Simulation summary

According to r²SCAN, the Pb3Sn/a-SiO2 interface (remark: a learned potential made the glass) has an effective work function of the metal on the dielectric of 3.936 eV, a metal work function after separation from the dielectric of 3.918 eV and a work per unit area to separate the interface without relaxation of 0.058 J m-2.
At the r²SCAN level, the TaSi3/a-ZrO2 interface (remark: a learned potential made the glass; this method failed a lab check: effective work function on HfO₂) shows an effective work function of the metal on the dielectric of 4.005 eV.
At the r²SCAN level, the Ni3In/a-Al2O3 interface (remark: a learned potential made the glass; this method failed a lab check: effective work function on HfO₂) shows an effective work function of the metal on the dielectric of 4.055 eV.
At the r²SCAN level, the largely disordered Ti3Sc/a-HfO2 interface, interfacial oxygen 2 nm⁻² (remark: a learned potential made the glass; this method failed its lab check) shows an effective work function of the metal on the dielectric of 3.630 eV.
According to r²SCAN, largely disordered ZnZr on amorphous HfO2 with 4.5 O/nm² between them (remark: a learned potential made the glass; this method failed its lab check) has an effective work function of the metal on the dielectric of 3.549 eV.
At the r²SCAN level, Tl3Ir on amorphous HfO2 (remark: a learned potential made the glass; this method failed a lab check: effective work function on HfO₂) shows an effective work function of the metal on the dielectric of 3.856 eV.
According to r²SCAN, crystalline Cr3Mo on amorphous HfO2 with 2 O/nm² between them (remark: a learned potential made the glass; this method failed its lab check) has an effective work function of the metal on the dielectric of 4.143 eV.
According to r²SCAN, the AgRe/a-HfO2 interface (remark: a learned potential made the glass; this method failed a lab check: effective work function on HfO₂) has an effective work function of the metal on the dielectric of 3.893 eV.
At the r²SCAN level, the largely disordered HfPt/a-HfSiO4 interface, interfacial oxygen 7 nm⁻² (remark: a learned potential made the glass; this method failed its lab check) shows an effective work function of the metal on the dielectric of 4.214 eV.
According to r²SCAN, the crystalline HfWN2/a-ZrO2 interface, interfacial oxygen 4.5 nm⁻² (remark: a learned potential made the glass; this method failed its lab check) has an effective work function of the metal on the dielectric of 4.244 eV.
According to r²SCAN, crystalline HfZrN2 on amorphous HfO2 (remark: a learned potential made the glass; this method failed its lab check) has an effective work function of the metal on the dielectric of 4.572 eV.
At the r²SCAN level, the crystalline Ru3Sc/a-Al2O3 interface, interfacial oxygen 7 nm⁻² (remark: a learned potential made the glass; this method failed its lab check) shows an effective work function of the metal on the dielectric of 4.694 eV.
According to r²SCAN, crystalline MoC on amorphous HfO2 with 2 O/nm² between them (remark: a learned potential made the glass; this method failed its lab check) has an effective work function of the metal on the dielectric of 4.309 eV.
At the r²SCAN level, the Ir3Cd/a-SiO2 interface (remark: a learned potential made the glass) shows an effective work function of the metal on the dielectric of 4.023 eV, a metal work function after separation from the dielectric of 4.144 eV and a work per unit area to separate the interface without relaxation of 0.377 J m-2.
According to r²SCAN, the crystalline NbAlC2/a-Al2O3 interface, interfacial oxygen 4.5 nm⁻² (remark: a learned potential made the glass; this method failed its lab check) has an effective work function of the metal on the dielectric of 4.102 eV.
According to r²SCAN, the crystalline OsW/a-ZrO2 interface, interfacial oxygen 4.5 nm⁻² (remark: a learned potential made the glass; this method failed its lab check) has an effective work function of the metal on the dielectric of 4.401 eV.
According to r²SCAN, largely disordered Pd3Be on amorphous ZrO2 with 4.5 O/nm² between them (remark: a learned potential made the glass; this method failed its lab check) has an effective work function of the metal on the dielectric of 5.457 eV.
According to r²SCAN, the Pd3Co/a-Al2O3 interface (remark: a learned potential made the glass; this method failed a lab check: effective work function on HfO₂) has an effective work function of the metal on the dielectric of 4.932 eV.
At the r²SCAN level, the Ta3Rh/a-ZrO2 interface (remark: a learned potential made the glass; this method failed a lab check: effective work function on HfO₂) shows an effective work function of the metal on the dielectric of 3.991 eV.
According to r²SCAN, the crystalline W3TiN4/a-HfSiO4 interface, interfacial oxygen 7 nm⁻² (remark: a learned potential made the glass; this method failed its lab check) has an effective work function of the metal on the dielectric of 5.823 eV.
According to r²SCAN, the crystalline NbTiC2/a-HfO2 interface, interfacial oxygen 2 nm⁻² (remark: a learned potential made the glass; this method failed its lab check) has an effective work function of the metal on the dielectric of 5.394 eV.
According to r²SCAN, the Pt3Mn/a-ZrO2 interface (remark: a learned potential made the glass; this method failed a lab check: effective work function on HfO₂) has an effective work function of the metal on the dielectric of 4.952 eV.
According to r²SCAN, Re3Ta on amorphous Al2O3 (remark: a learned potential made the glass; this method failed a lab check: effective work function on HfO₂) has an effective work function of the metal on the dielectric of 4.191 eV.
At the r²SCAN level, the Hf3La/a-Al2O3 interface (remark: a learned potential made the glass; this method failed a lab check: effective work function on HfO₂) shows an effective work function of the metal on the dielectric of 3.434 eV.